CuAgMnSbS4 in I-4 / DFT-PBEsol / volume: 21.2 Å³/atom
MgBr2 in P63mc, hexagonal / HSE06+D3(BJ) / volume: 25.4 Å³/atom